[PBEsol on HSE06 bands+SOC] chalcopyrite CuBSe2, holes: 300 K effective mass for conductivity in the a direction = 0.57 m₀, inertial (conductivity) effective mass parallel to c at 300 K = 0.37 m₀
[PBEsol on HSE06 bands] MgB4 (Pnma), holes (remark: Along at least one direction, the mobility isn't converged): 300 K effective mass for conductivity in the a direction = 0.13 m₀, conductivity effective mass m*b (300 K) = 0.68 m₀, inertial (conductivity) effective mass parallel to c at 300 K = 0.54 m₀
[PBEsol on HSE06 bands] chalcopyrite GaCuS2, CB electrons: 300 K effective mass for conductivity in the a direction = 0.21 m₀, inertial (conductivity) effective mass parallel to c at 300 K = 0.20 m₀
[PBEsol on HSE06 bands] wurtzite ZnSe, CB electrons: 300 K effective mass for conductivity in the a direction = 0.15 m₀, inertial (conductivity) effective mass parallel to c at 300 K = 0.13 m₀